{"formula": "bare Mo(110)", "case": "surface Mo atom (bonded to 10 Mo, and to Si of the adsorbate; level with the adsorbate-free surface's top heavy atom) beside reacted SiF4 (split into F3Si (on Mo) and F (on Mo)), coverage 0.89 per nm²", "xc": "r2SCAN ΔSCF on r2SCAN+rVV10 geometries", "remark": "its lab check passed, but had no case like this; other products may be lower", "molybdenum 3d5/2 electron binding energy below the Fermi level after calibration against a single experimental peak [eV]": 227.48, "Mo 3d5/2 binding energy shift relative to the substrate peak [eV]": -0.41, "Mo 3d5/2 CLS in the initial-state approximation, relative to the substrate peak [eV]": -0.36, "final-state contribution to the Mo 3d5/2 core-level shift relative to the substrate peak [eV]": -0.05}